DFT results

- Mg5CoNi2O8 in P4/mmm: DFT-HSE06 (remark: not the ground state; doubtful: it includes the strain energy of another functional's geometry) heat of formation -2.35 eV/atom
- cubic CaCuTiH6 in F-43m, #216: AM05 (remark: doubtful: it includes the strain energy of another functional's geometry) heat of formation 0.03 eV/atom
- monoclinic Ba3Ca3CdAu4 in Cm, #8: DFT (LDA) heat of formation -0.60 eV/atom
- monoclinic ordered In0.75Ga0.25Te0.75Se0.25 in Cm, #8: PET-OMAD-S (machine-learned potential) heat of formation -0.30 eV/atom
- trigonal MgSnCl6 in P312, #149: DFT-r2SCAN heat of formation -1.45 eV/atom
- tetragonal GdRu2GeSi in I4mm, #107: DFT-r2SCAN heat of formation -0.82 eV/atom
- orthorhombic V2RhPt in Cmmm, #65: TM heat of formation -0.48 eV/atom
- chalcopyrite copper aluminum sulfide: PET-OMAD-S (machine-learned potential) heat of formation -0.84 eV/atom